Simulation summary

[DFT (r2SCAN)] monoclinic Zr4NbC5 (space group No. 12): shear modulus = 187 GPa, elastic modulus = 448 GPa